[a learned potential, quasi-harmonic to first order, on a structure that the potential relaxed and DFT didn't] HfWAl [Imma, orthorhombic]: axial thermal expansivity (1/c)(dc/dT) at 300 K from an ML potential = 7.5 10⁻⁶/K
[hybrid DFT (HSE06)] dipotassium triselenide (K₂Se₃) [Cmc2₁, orthorhombic]: computed band gap = 1.52 eV
[DFT (r2SCAN)] LiHg2Cd [Cmcm]: ΔH_f = -0.22 eV/atom
[r2SCAN+rVV10] Pb₂NbS₂ [R3m, rhombohedral]: magnetic moment = 0.00 μ_B/atom
[PBEsol, from the optical spectrum] Sr₂GaSiC₆ [P-6m2, hexagonal], wavelength: 800, thickness: 10: Drude plasma frequency = 4.19 eV
[DFT (r2SCAN)] Hf₂GeWN₆ [R3, rhombohedral]: mass per unit volume = 9.40 g/cm^3, cohesive energy = 6.25 eV/atom
[r2SCAN+rVV10] PbGe₂Se₂S [Cc, monoclinic]: atomic volume = 24.8 Å³/atom
[DFT (r2SCAN)] Ca(IO3)2 [P21]: maximum electromechanical coupling coefficient k_t² = 37.8 %, d_33,max = 65.3 pC/N, maximum longitudinal piezoelectric stress coefficient = 0.94 C/m², maximum longitudinal piezoelectric voltage coefficient = 758.1 mV m/N, hydrostatic piezoelectric strain constant = 51.1 pC/N, maximum shear-mode piezoelectric charge coefficient = 52.4 pC/N